Simulation summary

| Crystal | Symmetry | System | Method | Remark | Result |
|---|---|---|---|---|---|
| D022 vanadium trialuminide | - | Pt_{Al} defect (site 1 of 2), 1 in 27 | PBEsol | - | substitution energy -0.21 eV |
| AsSc2Se | - | (11-20)-oriented slab, about 10 Å thick ({110} on the underlying cubic axes), with Bi for the outermost Sc | LDA | - | work function 3.95 eV |
| CoRh2S4 | Fd-3m | As substituting for S, 12.5% As | PBEsol+DMFT | - | largest lasting moment of a d shell in the paramagnet 0.363 μB; largest instantaneous moment of a d shell 1.499 μB |
| Fe2GePY (100) surface | I4mm | 3.9 Å film | HSE06 | - | density of states within about 0.2 eV of the Fermi level 0.294 states/eV per atom; spin polarisation near the Fermi level -43.30 %; largest spin moment on one atom 2.693 μB |
| AlIrLu | P-62m | - | LDA+SOC | - | density of states within about 0.4 eV of the Fermi level 0.605 states/eV per atom |
| CLa6O5 | C2/m | - | optB88-vdW | - | density of states within about 0.4 eV of the Fermi level 0.379 states/eV per atom |
| AsPd2Sc5 | Fmmm | neutral As_{Pd} defect, 32-atom cell, from the pure elements | r2SCAN | - | formation energy -0.93 eV |
| Co5Cu2 | Immm | (100) surface, 3.7 Å film | AM05 | - | density of states within about 0.2 eV of the Fermi level 1.531 states/eV per atom; spin polarisation near the Fermi level -74.37 %; largest spin moment on one atom 1.904 μB |
| S2SeY2 | Immm | - | SevenNet-l3i5 (machine-learned potential) | - | formation energy -2.03 eV per atom |
| PdTi2 | - | (101)-oriented slab, about 12 Å thick, with Mg for the outermost Ti | optPBE-vdW | - | work function 3.46 eV |
| Cd3S3Se2Zn2 (100) surface | Imm2 | 6.0 Å film | r²SCAN+rVV10 | - | ionization potential 5.77 eV |
| AgLa2Si3 (11-20) surface | P-6m2 | 6.3 Å film | r²SCAN+SOC | doubtful: it includes the strain energy of another functional's geometry | surface energy 1.11 J/m² |